Task: estimate the DFT-r2SCAN result for a (001)-cut slab of Ag4Cu (~11 Å thick ({103} of the parent tetragonal lattice), outermost Ag replaced by Au).
Answer: DOS near EF (about ±0.2 eV) 0.272 states/eV per atom

Task: estimate the DFT-HSE06 result for Ag2Cu3In(010) surface (Cm) (4.6 Å thick).
Answer: DOS near EF (about ±0.2 eV) 0.259 states/eV per atom

Q: What does mBEEF give for Ta5Cr(110) surface (C2/m) (9.1 Å thick) (remark: doubtful)?
A: The DOS near EF (about ±0.2 eV) is 1.066 states/eV per atom.

Task: estimate the DFT-HSE06 result for YSc8(110) surface (I4/mmm) (6.9 Å thick).
Answer: DOS near EF (about ±0.2 eV) 1.379 states/eV per atom

Q: What does optPBE-vdW give for La6IrCo (R-3)?
A: The DOS near EF (about ±0.2 eV) is 1.111 states/eV per atom.

Task: estimate the r2SCAN+SOC result for W5Mo(110) surface (P4/mmm) (4.5 Å thick) (remark: doubtful).
Answer: DOS near EF (about ±0.2 eV) 0.848 states/eV per atom

Q: What does LDA (VWN) give for a (111)-cut slab of TiAl3 (~9 Å thick, outermost Al replaced by Pt)?
A: The DOS near EF (about ±0.2 eV) is 0.704 states/eV per atom.

Task: estimate the HSE12s result for a (10-10)-cut slab of Y6GaAs2 (≈14-Å-thick layer with the outermost Y substituted by Sc, indices in the ordered crystal's lattice basis).
Answer: DOS near EF (about ±0.2 eV) 0.790 states/eV per atom

Task: estimate the vdW-DF-cx result for the (11-20) surface of Nb4V2Mo3 (P-3m1) (9.0 Å film) (remark: doubtful).
Answer: DOS near EF (about ±0.2 eV) 1.107 states/eV per atom

Q: What does DFT-r2SCAN give for TaSn2(0001) surface (P6_222) (12.3 Å thick)?
A: The DOS near EF (about ±0.2 eV) is 0.813 states/eV per atom.

Task: estimate the EV93 result for Y2NiN2 (I4/mmm).
Answer: DOS near EF (about ±0.2 eV) 0.249 states/eV per atom

Q: What does DFT-r2SCAN give for RhSn2(101) surface (I4/mcm) (6.4 Å thick)?
A: The DOS near EF (about ±0.2 eV) is 0.459 states/eV per atom.